We ran r2SCAN meta-GGA on a (1 0 -1)-oriented monoclinic Nb6C5 surface and found that its workfunction is 3.66 eV. We ran r2SCAN+rVV10 on a (1 0 0)-oriented Sn2Ba3 surface in P4/mbm and found that its workfunction is 2.28 eV.